compound & space group & system & functional & calculated electronic band gap [eV] \\
\hline
AlSi3C3N & Pm & on the lattice of GaSi3C3N & HSE06 & 3.5 \\